Simulation summary

Q: What does PET-OMat-S+D3(BJ) (machine-learned potential) give for CuAgAl2C2O2Cl8 (P1) (+1.5% uniaxial strain along [010])?
A: The volume per atom is 23.9 Å³ per atom.

Q: What does HSE03 give for PbSn5Se6 (C2/m)?
A: The volume per atom is 27.6 Å³ per atom.

Task: estimate the DFT (PBEsol) result for GdAlTe2 (P1).
Answer: volume per atom 25.8 Å³ per atom

Task: estimate the B3LYP result for Li2InGaSe4 (I-4) (at 3 GPa).
Answer: volume per atom 24.0 Å³ per atom

Task: estimate the GFN1-xTB (tight binding) result for TiWSSe$_3$ (P3m1) (remark: doubtful: it relaxed to a cell whose proportions differ from the given one's by over 8%).
Answer: volume per atom 18.3 Å³ per atom

Task: estimate the MACE-MPA-0 (machine-learned potential) result for Y2AsO2 (I4/mmm).
Answer: volume per atom 18.4 Å³ per atom

Task: estimate the CAM-B3LYP+SOC result for ordered GeS$_{0.4}$Se$_{0.6}$ (I4/mmm) (remark: doubtful: this method may have relaxed the cell to another structure than the given one).
Answer: volume per atom 24.3 Å³ per atom

Task: estimate the DFT (PBEsol) result for AgIn$_4$ (C2/m).
Answer: volume per atom 23.3 Å³ per atom